First-principles data

AgCuIn₂Te₂S₂ in Fmm2 | N12 | volume: 26.7 Å3/atom
CdGaSbTe(112̄0) slab in R3m, 6.6 Å film | DFT-HSE06 | ionisation energy: 5.34 eV
HfTi2In in P4/mmm | BEEF-vdW | density of states N(E) averaged over approximately EF ± 0.4 eV: 1.244 states/eV per atom
Au3Ag2In in Pmmn, neutral In-on-Ag antisite, 24-atom cell, from the pure elements | DFT-r2SCAN | energy of formation: 0.16 eV
CdZnSSe(010) slab in Pm, 18.1 Å film | DFT-HSE06 | ionisation energy: 6.34 eV
ordered Zr₀.₇₅Ti₀.₂₅Rh in P4/mmm | optB88-vdW (remark: doubtful: it includes the strain energy of another functional's geometry) | enthalpy of formation: -0.79 eV per atom
MoMn2Ga in P4/mmm, (110) surface, 6.3 Å film | DFT-PBEsol (remark: doubtful) | magnetization M: 0.68 μB/atom
Y6Sb2AsTe3 in P-1, neutral Y vacancy (next to 3 Sb and 3 Te), 36-atom cell | DFT-PBEsol | density of states N(E) averaged over approximately EF ± 0.4 eV: 0.318 states/eV per atom
InGaBP₃(010) slab in Cm, 9.1 Å film | MS1 | calculated min. direct gap: 1.431 eV
BaSrTlInI6 in R3 | DFT-r2SCAN | bulk modulus B0: 14 GPa
Mn2ZrGe2 in I4/mmm, (100) surface, 7.5 Å film | DFT-HSE06 | calculated E_gap: 0.00 eV
Hf₅CuZn₄(110) slab in P4/mmm, 9.2 Å film | DFT-r2SCAN | density of states N(E) averaged over approximately EF ± 0.2 eV: 0.947 states/eV per atom